Simulation summary

When substitutional Ti on the Zr site (Ti_Zr) in ZrNi3Ge2 (P63/mmc) (1 in 6) is calculated with r2SCAN+SOC, the density of electronic states g(E) within roughly 0.4 eV on either side of the Fermi level is 0.624 states/eV per atom.
We ran DFT (r2SCAN) on neutral Pd on the Zn site (Pd_Zn) in Ti2PdCu2Zn2 (R-3m) (28-atom cell) and found that its density of electronic states g(E) within roughly 0.4 eV on either side of the Fermi level is 0.525 states/eV per atom, its electron spin polarization in an energy window around EF is -0.02 %, its total spin magnetic moment of the cell is 4.801 μB and its largest local magnetic moment (spin contribution) is 0.597 μB.